DFT results

Task: estimate the r²SCAN result for ZrGeSi in Cmcm.
Answer: formation energy per atom -0.65 eV per atom